Calculated properties

* LuYAl2O6 (R32): DFT-PBE theoretical density 6.734 g/cm3, mean NN distance 1.964 angstrom, cell parameter a 5.279 angstrom, c-axis lattice parameter 12.68 angstrom, mean distance between the lutetium site and the 3 closest atoms 2.183 angstrom
* Ba2RuTaO6 (P4/mmm): DFT-PBEsol theoretical density 8.259 g/cm3, mean NN distance 2.145 angstrom, cell parameter a 4.043 angstrom, c-axis lattice parameter 8.030 angstrom, mean distance between the ruthenium site and the 6 closest atoms 2.033 angstrom
* Cd2SSe (P3m1): DFT-PBEsol theoretical density 5.263 g/cm3, mean NN distance 2.555 angstrom
* Pb2SbVO6 (Amm2): DFT-PBEsol theoretical density 8.791 g/cm3, mean NN distance 2.063 angstrom, cell parameter a 8.075 angstrom, b 5.625 angstrom, c-axis lattice parameter 5.682 angstrom, mean distance between the vanadium site and the 4 closest atoms 1.956 angstrom